Simulation summary

DFT (r2SCAN) predicts that LaCo3CuC (P6/mmm, #191) has an atomic volume of 12.6 Å³ per atom.

r2SCAN+rVV10 predicts that La6Sb3AsP2 (C2/m, #12) has an atomic volume of 31.4 Å³ per atom.

r2SCAN+rVV10 predicts that Cs2Li2HfSe4 (C222, #21) has an atomic volume of 31.0 Å³ per atom.

r2SCAN+U gives SrFeCmO4 (I4mm) an atomic volume of 13.2 Å³ per atom.